Mg3(BO3)2 (Pnnm) by r2SCAN => volumetric mass density 3.10 g cm⁻³, E_compound − E_competing phases -11 meV/atom, energy of cohesion 6.03 eV per atom [experiment: density 3.06 g/cm³ (kotoite, calculated from X-ray cell)]
Pb6Se5 (C2/m) by r2SCAN+rVV10 => volumetric mass density 8.28 g cm⁻³, E_compound − E_competing phases 110 meV/atom, energy of cohesion 3.42 eV per atom, Fermi-level density of states 0.08 per eV per atom
monoclinic Ca2CoRu3B4 (C2) by r2SCAN => volumetric mass density 5.82 g cm⁻³, E_compound − E_competing phases 21 meV/atom, energy of cohesion 5.64 eV per atom, Fermi-level density of states 0.50 per eV per atom
CrO(PO4) (P4/n) by r2SCAN+rVV10 => volumetric mass density 3.55 g cm⁻³, E_compound − E_competing phases -18 meV/atom, energy of cohesion 5.22 eV per atom
Mg2ZnS3 (Cc) by r2SCAN => volumetric mass density 2.70 g cm⁻³, E_compound − E_competing phases 29 meV/atom, energy of cohesion 3.70 eV per atom
orthorhombic NaTaO3 (Cmcm) by r2SCAN+rVV10 => volumetric mass density 7.17 g cm⁻³, E_compound − E_competing phases -54 meV/atom, energy of cohesion 6.54 eV per atom [experiment: NaTaO3 (perovskite type, Pnma): density 7.119 g/cm³ (X-ray cell volume)]
YTa3C4 (Cmmm) by r2SCAN => volumetric mass density 11.74 g cm⁻³, E_compound − E_competing phases 35 meV/atom, energy of cohesion 7.94 eV per atom, Fermi-level density of states 0.27 per eV per atom
SrAg2GeS4 (I222) by r2SCAN+rVV10 => volumetric mass density 4.73 g cm⁻³, E_compound − E_competing phases -23 meV/atom, energy of cohesion 3.97 eV per atom [experiment: SrAg2GeS4 (tetragonal, I-42m): density 4.688 g/cm³ (calculated from X-ray cell)]
orthorhombic CaTm2O4 (Cmcm) by r2SCAN => volumetric mass density 7.80 g cm⁻³, E_compound − E_competing phases 56 meV/atom
orthorhombic Zr3GaO (Cmcm) by r2SCAN => volumetric mass density 7.04 g cm⁻³, E_compound − E_competing phases -2 meV/atom, energy of cohesion 6.05 eV per atom, Fermi-level density of states 0.47 per eV per atom
triclinic Sr8Y3Cu8RhNb4O32 (P1) by r2SCAN+U => volumetric mass density 5.92 g cm⁻³, E_compound − E_competing phases 60 meV/atom
rhombohedral TlMo6Se8 (R-3) by r2SCAN => volumetric mass density 7.02 g cm⁻³, E_compound − E_competing phases 44 meV/atom, energy of cohesion 4.34 eV per atom, Fermi-level density of states 0.59 per eV per atom
alpha-CdP2 by r2SCAN+rVV10 => volumetric mass density 4.18 g cm⁻³, E_compound − E_competing phases -29 meV/atom, energy of cohesion 2.98 eV per atom [experiment: density 4.19 g/cm³ (α, single crystal, directly measured density)]
Ag16SnGe7O24 (P1) by HSE06 => volumetric mass density 6.35 g cm⁻³, E_compound − E_competing phases 35 meV/atom
monoclinic Au8Zn2Sb (C2/m) by r2SCAN => volumetric mass density 15.42 g cm⁻³, E_compound − E_competing phases 51 meV/atom, energy of cohesion 3.02 eV per atom, Fermi-level density of states 0.27 per eV per atom
tetragonal Zr3As (P42/n) by r2SCAN => volumetric mass density 6.97 g cm⁻³, E_compound − E_competing phases -48 meV/atom, energy of cohesion 5.82 eV per atom, Fermi-level density of states 0.68 per eV per atom
monoclinic LiVO(AsO4) (P21/m) by r2SCAN+U => volumetric mass density 3.67 g cm⁻³, E_compound − E_competing phases 34 meV/atom
rhombohedral CdHf(BO3)2 (R-3) by r2SCAN => volumetric mass density 6.24 g cm⁻³, E_compound − E_competing phases -14 meV/atom, energy of cohesion 6.42 eV per atom
rhombohedral Sc3CrO6 (R-3) by r2SCAN => volumetric mass density 4.14 g cm⁻³, E_compound − E_competing phases -6 meV/atom, energy of cohesion 6.77 eV per atom
zinc-blende InAs (F-43m) by r2SCAN => volumetric mass density 5.53 g cm⁻³, E_compound − E_competing phases -310 meV/atom, energy of cohesion 3.02 eV per atom [experiment: density 5.67 g/cm³ (zincblende, 300 K), cohesive energy 2.82 eV per atom (enthalpy of atomisation)]
rhombohedral Y2Fe17 by r2SCAN => volumetric mass density 7.17 g cm⁻³, E_compound − E_competing phases 12 meV/atom, energy of cohesion 4.60 eV per atom, Fermi-level density of states 0.49 per eV per atom [experiment: Y2Fe17 (Th2Ni17 type, P63/mmc): density 7.267 g/cm³ (X-ray density)]
Li2CdSiS4 (Pmn21) by r2SCAN => volumetric mass density 2.84 g cm⁻³, E_compound − E_competing phases -31 meV/atom, energy of cohesion 3.72 eV per atom [experiment: density 2.88 g/cm³ (orthorhombic, X-ray density)]
monoclinic Sr3CaTi4O12 (C2) by r2SCAN => volumetric mass density 4.85 g cm⁻³, E_compound − E_competing phases 10 meV/atom, energy of cohesion 6.46 eV per atom
trigonal Nb10Ge6B (P-31m) by r2SCAN => volumetric mass density 8.37 g cm⁻³, energy of cohesion 6.13 eV per atom, Fermi-level density of states 0.403 per eV per atom